DFT results

* P21/c ZrO<sub>2</sub>, variable-cell relaxation to zero stress: r2SCAN+rVV10 mean Born charge of zirconium 5.30 e, mean Born charge of oxygen -2.65 e